Simulation summary

Q: What does PBEsol give for a chlorine adatom on iridium (110)?
A: The adatom–Ir bond length (shortest) at the most stable site is 2.35 Å, the elevation above the unadsorbed surface's outermost atom at the energetically lowest site is 1.96 Å, the Bader partial charge at the energetically preferred site is -0.34 e and the adatom local spin magnetic moment, magnitude, by Hirshfeld analysis at the energetically most favourable site is 0.00 μ_B.